Formula, Space group, Case, Method, Remark, Result
AuTe2I, Pmma, +2.4% (001) biaxial strain, r²SCAN, -, "energy relative to the unstrained cell 7.149 meV/atom; mean in-plane stress, positive in tension 1.453 GPa"
GeSi2N4, Pm, +1% (001) biaxial strain, GGA-PBE, doubtful, energy relative to the unstrained cell 2.471 meV/atom
Si5GeN8, Pm, "+3% equibiaxial strain in (001), other strain components zero", GGA-PBE, doubtful, energy relative to the unstrained cell 30.47 meV/atom
ScGa2PO7, Cm, uniaxially strained by -0.75% along [010], PET-OMat-S (machine-learned potential), -, "energy relative to the unstrained cell 0.253 meV/atom; uniaxial stress, positive in tension -0.863 GPa"
Li2NbBiO6, R3, "+3.6% biaxial strain in the (0001) plane, other dimensions held", MACE-MPA-0 (machine-learned potential), -, "energy relative to the unstrained cell 21.81 meV/atom; mean in-plane stress, positive in tension 7.243 GPa"
ScInAlN3, P3m1, +2% biaxial strain in the (0001) plane, PET-OMat-S (machine-learned potential), -, "energy relative to the unstrained cell 11.83 meV/atom; mean in-plane stress, positive in tension 8.439 GPa"
wurtzite aluminium nitride, P6_3mc, uniaxially strained by +3.6% along [11-20], PET-OMat-S+D3(BJ) (machine-learned potential), -, "energy relative to the unstrained cell 12.79 meV/atom; uniaxial stress, positive in tension 10.67 GPa"
cadmium mercury selenide CdHgSe2, P3m1, uniaxially strained by -1.5% along [1-100], GGA-PBE, -, "energy relative to the unstrained cell 0.830 meV/atom; uniaxial stress, positive in tension -0.561 GPa"
Si3Ge2Sn, Imm2, uniaxially strained by -1.6% along [100], LDA, -, "energy relative to the unstrained cell 2.569 meV/atom; uniaxial stress, positive in tension -2.316 GPa"
tetragonal lead(II) titanate, P4mm, +3.6% (100) biaxial strain, MS2, doubtful: it includes the strain energy of another functional's geometry, energy relative to the unstrained cell 11.87 meV/atom
Ge4SSe3, Pm, uniaxially strained by +3.6% along [100], LDA, -, "energy relative to the unstrained cell 2.054 meV/atom; uniaxial stress, positive in tension 0.961 GPa"
ScIn2GaO6, R3, -2.4% biaxial strain in the (0001) plane, LDA, -, "energy relative to the unstrained cell 15.36 meV/atom; mean in-plane stress, positive in tension -9.096 GPa"